r²SCAN+U gives monoclinic RbMnF4·H2O(10-1) surface in C2/c (terminated by H over HO) a perpendicular relaxation of the outermost hydrogen atoms away from the slab's central plane of -0.10 Å.

HSE06 predicts that S vacancy in Ag2BeSiS4 in I-4 (remark: further charges may be stable) has an ε(2+/0) − E_v of 0.80 eV, an E_c − ε(2+/0) of 2.58 eV, an acceptor ionization energy (0/−) of 2.87 eV, an E_c − ε(0/−) of 0.51 eV, an ε(−/2−) − E_v of 3.05 eV and an E_c − ε(−/2−) of 0.34 eV.

r²SCAN with HSE06 band edges gives O vacancy in Ti3Sn7O20 in Cmmm (site 8o at 0.2 0 0.3) (remark: further charges may be stable) an ε(2+/0) − E_v of 2.34 eV and an E_c − ε(2+/0) of 1.36 eV.

PBE0 gives the vacancy–N complex (V_O–N_O) in α-quartz germanium oxide (remark: N_O–v_O(-1) has rearranged away from the named sites) an E_b for N_O^{-} + V_O^{0} -> (N_O-V_O)^{-} (positive = bound) of 0.67 eV.

r²SCAN with HSE06 band edges predicts that N on O's site in SrAl4O7 in C2/c (site 8f at 0.19 0.45 0.1) has an acceptor ionization energy (0/−) of 2.21 eV and an E_c − ε(0/−) of 3.33 eV.

HSE06 gives the F–N complex (F_i–N_O) in monoclinic zirconium oxide in P21/c (remark: N_O–F_i(+4) can rearrange into a lower defect; the host may rearrange around N_O–F_i(+4); N_O–F_i can rearrange into a lower defect) a metastable ε(5+/4+) − E_v of 0.33 eV and a metastable E_c − ε(5+/4+) of 4.88 eV.

r²SCAN with HSE06 band edges gives F on Se's site in CuAuSe4 in P21/m (site 2e at 0.65 0.25 0.07, in the growth that favours it most) a formation energy with the Fermi level at midgap of 1.42 eV.

r2SCAN gives the vacancy–N complex (V_Al–N_O) in alpha-aluminium oxide (remark: N_O–v_Al can rearrange into a lower defect) an acceptor ionization energy (0/−) of 1.75 eV and an ε(−/3−) − E_v of 2.15 eV.

r2SCAN gives orthorhombic zirconium aluminum nitride Zr3AlN(010) surface in Cmcm (terminated by a half-occupied layer of Al over 2 Zr) an E_vac − E_F of 4.73 eV.

r²SCAN+rVV10 with HSE06 band edges gives the Sc vacancy (V_Sc) in monoclinic yttrium scandium indium selenide YSc2In3Se6 in C2/m (in the growth limit that most favours this defect) a defect formation energy at the valence band maximum (q = 0) of 0.45 eV, a defect formation energy at the valence band maximum (q = -1) of 0.45 eV, a defect formation energy at the valence band maximum (q = -2) of 0.46 eV and a defect formation energy at the valence band maximum (q = -3) of 0.48 eV.

r2SCAN predicts that the (100) surface of Y2NiRu in P4/mmm (ending in half a plane of Y over NiRu) has an E_vac − E_F of 2.44 eV.

r²SCAN with HSE06 band edges predicts that Sr at the Ag position (Sr_Ag) in 3R-AgRhO2 (in the growth limit that most favours this defect) (remark: further charges may be stable) has a defect formation energy at the valence band maximum (q = +1) of 2.02 eV and a defect formation energy at the valence band maximum (q = 0) of 4.08 eV.

r²SCAN+rVV10 with HSE06 band edges gives F on Se's site in WSeS in P-3m1 an ε(+/0) − E_v of 0.54 eV, a donor ionization energy (+/0) of 0.85 eV, an acceptor ionization energy (0/−) of 1.29 eV and an E_c − ε(0/−) of 0.10 eV.

r2SCAN gives tetragonal lanthanum tin oxide La6Sn3O2(103) surface in I4/mmm (terminated by Sn over 2 La) an E_vac − E_F of 3.08 eV.

r2SCAN predicts that full-Heusler ScPd2Sn(110) surface (terminated by ScPd2Sn over ScPd2Sn) has a specific surface energy of 1.21 J m⁻².

r²SCAN+rVV10 predicts that triclinic C9H10CeNO12(100) surface in P-1 (terminated by H over O (out of HO), H (out of HO) and 2 O) has a half the trace of the surface stress tensor (tensile positive) of 0.2 N/m.